## Nd2O2(O2) (C2/m), temperature: 300, carriers: electrons, doping: 19
r2SCAN meta-GGA results
longitudinal modulus, as AMSET was given it: 221 GPa

## ScAlCO (P63mc)
GW (G₀W₀@r2SCAN) results
theoretical band gap: 2.58 eV

## LaPdO3 (Pnma)
r2SCAN meta-GGA results
bulk modulus: 174 GPa

## Ga3SiCN3 (P3m1)
r2SCAN+rVV10 results
shear modulus: 131 GPa
Young's modulus: 325 GPa

## MnRh4(231) slab (I4/m)
r2SCAN meta-GGA results
surface energy: 2.31 J/m2

## Co5Al6 (P-3m1)
r2SCAN meta-GGA results
bulk modulus: 151 GPa

## Si2BP (I-42d)
r2SCAN with independent particles and G0W0's gap results
spread of the onset of absorption between polarisations: 0.34 eV
electronic permittivity by independent particles: 9.61
limiting solar efficiency of a film 500 nm thick: 1.9 %
absorption coefficient at 589 nm: 0.02 per μm

## LiScS2 (R-3m)
HSE06 hybrid DFT results
volume: 17.8 Å³/atom

## DyInO3 (Pnma)
r2SCAN+rVV10 results
static dielectric constant: 36.9

## LaIrGa6 (P4/mmm)
r2SCAN meta-GGA results
root-mean-square Fermi velocity: 7.21 10⁵ m/s
plasma frequency along a: 5.22 eV
plasma frequency along b: 5.22 eV
plasma frequency along c: 4.20 eV

## La4O4Se2S (Amm2)
HSE06 hybrid DFT results
theoretical least direct gap: 2.53 eV

## ordered Mg0.5Cd0.25Zn0.25S (I-42m)
r2SCAN+rVV10 results
volume: 22.2 Å³/atom

## CrV2Te4 (Cm), gap: HSE06, wavelength: 193, period: 100, width: 30, height: 150
an index that was given by hand results
remark: with an index that was given by hand
wire-grid extinction ratio at 193 nm: 16.4 dB
wire-grid transmittance at 193 nm: 28 %
film's refractive index n at 193 nm: 1.38
film's extinction coefficient k at 193 nm: 1.92

## Ga2TeSe2 (I41md)
perturbation theory (r2SCAN) results
electronic permittivity, as AMSET was given it: 6.4

## Ge2Te3 (C2/m)
HSE06 hybrid DFT results
theoretical least direct gap: 1.76 eV

## ScMn2B4 (Immm)
r2SCAN meta-GGA results
magnetic moment: 0.00 μB/atom